| compound | space group | system | experiment | theory | remark | heat of formation [eV per atom] |
|---|---|---|---|---|---|---|
| fergusonite LuNbO4 | - | - | - | MACE-MPA-0 (machine-learned potential) | - | -3.30 |
| Ag4AlGa | P321 | - | - | HSE06 hybrid DFT | - | -0.06 |
| FrPbBi | Imm2, no. 44 | - | - | GGA-PBEsol | - | -0.26 |
| ZrW2O8 | P-3m1, no. 164 | two-dimensional (2D) nanosheet, 1 layer | - | mBEEF | doubtful: it includes the strain energy of another functional's geometry | -2.65 |
| ordered InGaSe2.5Te0.5 | Cm, no. 8 | two-dimensional (2D) nanosheet, 1 layer | - | r2SCAN+D3(BJ) | - | -0.53 |
| Zr3Ti5N8 | R-3m | - | - | r2SCAN meta-GGA | - | -1.90 |
| PtI3 | P321, no. 150 | - | PtI3 (phase not stated): formation enthalpy = -36.4 kJ/mol (298 K) | r2SCAN meta-GGA | doubtful: it includes the strain energy of another functional's geometry | -0.17 |
| Ta2WN3 | P-6m2, no. 187 | - | - | DFT-LDA | doubtful: it includes the strain energy of another functional's geometry | -1.42 |